First-principles data

| crystal | space group | case | functional | result |
|---|---|---|---|---|
| CH10Cl3MnNO2 | P21/c | - | r²SCAN+U+rVV10 | electric field gradient V_zz at N 1.72 ×10²¹ V/m²; N-site field-gradient asymmetry parameter 0.19; magnitude of the N quadrupole coupling constant 0.850 MHz; N NQR frequency ν_NQR (highest line) 0.678 MHz; electric field gradient V_zz at Mn 1.24 ×10²¹ V/m²; Mn-site field-gradient asymmetry parameter 0.53 |
| trigonal Rb3Ag2F9 | P-3m1 | - | DFT-r2SCAN | E_form -2.04 eV atom⁻¹ |
| orthorhombic Rb2KNpO5 | Immm | - | DFT-r2SCAN | nearest-neighbour Np–O distance 1.95 Å; nearest-neighbour Rb–O distance 2.81 Å; nearest-neighbour K–O distance 3.11 Å |
| YAuAl | P-6m2 | - | DFT-r2SCAN | yttrium 4d occupation number per atom 2.1; occupied Y 4d band centre relative to E_F -2.46 eV; gold 5d occupation number per atom 9.5; occupied Au 5d band centre relative to E_F -5.19 eV; aluminum 3p occupation number per atom 2.5; occupied Al 3p band centre relative to E_F -2.43 eV |
| ErCoGa | Pnma | - | DFT-r2SCAN | average spin moment m_s per Co site including the moments it induces 1.06 Bohr magnetons |
| orthorhombic Pd2PtCu | Cmmm | - | DFT-r2SCAN | palladium 4d occupation number per atom 9.3; occupied Pd 4d band centre relative to E_F -2.76 eV; platinum 5d occupation number per atom 9.0; occupied Pt 5d band centre relative to E_F -3.26 eV; copper 3d occupation number per atom 9.8; occupied Cu 3d band centre relative to E_F -1.88 eV |
| triclinic Hf2ON2 | P1 | - | DFT-r2SCAN | electron m* at 20° relative to [101] 0.59 m0; electron m* at 16° relative to [11−1] 0.67 m0; conduction-band effective mass along the [011] axis 0.69 m0 |
| tetragonal LaAgNb2O7 | I-4m2 | - | DFT-r2SCAN | mean Ag Bader volume 24.3 Å3; mean La Bader volume 17.2 Å3; mean Nb Bader volume 9.3 Å3; mean O Bader volume 14.5 Å3 |
| Ca2NiAl4Ge2 | I4/mmm | - | DFT-r2SCAN | mean Ca Bader volume 14.5 Å3; mean Ni Bader volume 31.6 Å3; mean Al Bader volume 9.2 Å3; mean Ge Bader volume 36.5 Å3 |
| tetragonal Sr2ScAg3Sb4 | P-4m2 | - | r²SCAN+rVV10 | scandium 3d occupation number per atom 1.9; occupied Sc 3d band centre relative to E_F -2.16 eV; silver 4d occupation number per atom 9.8; occupied Ag 4d band centre relative to E_F -5.66 eV; antimony 5s occupation number per atom 1.7; occupied Sb 5s band centre relative to E_F -9.97 eV |
| monoclinic Ca2CrO3(PO4) | Cm | - | r²SCAN+U | saturation magnetisation μ_0M_s 0.077 T |
| tetragonal BaIr2GaAs | I4mm | 193Ir Mössbauer effect | DFT-r2SCAN | isomer shift at Ir nuclei with respect to a metallic Ir absorber -0.75 mm/s |
| monoclinic SrPbCdO2Br2 | Cm | - | DFT-r2SCAN | formation energy relative to the convex hull 0.0 meV per atom; E_coh 3.79 eV atom⁻¹; D_calc 6.11 g/cm3; formation energy E_f calculated with spin–orbit coupling (SOC) -1.747 eV atom⁻¹ |
| rhombohedral Sc4C2O | R-3m | - | DFT-r2SCAN | perceptual lightness L* 64; CIELAB a* (+ red, − green) -3; CIELAB b* -1; chroma C* 3 |
| trigonal Rb3LaAs2O6 | P-3m1 | - | DFT-r2SCAN | single-crystal elastic constant C11 106 GPa; single-crystal elastic constant C12 32.1 GPa; single-crystal elastic constant C13 15.5 GPa; single-crystal elastic constant C33 49.0 GPa; single-crystal elastic constant C44 13.5 GPa; single-crystal elastic constant C14 -1.0 GPa |
| orthorhombic Sr4Sb2S | Cmce | - | r²SCAN+rVV10 | bulk modulus 35 GPa |